crystal; case; method; remark; energy of the activated complex relative to the reactant in the gas phase [eV]; TS energy shift, covered minus clean surface, gas-referenced [eV]
the reaction Mo((CH3)3CN)2(N(CH3)2)2* → Mo((CH3)3CN)(N(CH3)2)2* + (CH3)3CN* on Mo(110) precovered with 1.1 (CH3)3CN per nm²; 1.75 nm² cell; rev-vdW-DF2; "this method missed its lab check on clean surfaces' barriers; only an estimate, as no saddle converged"; -3.66; 0.56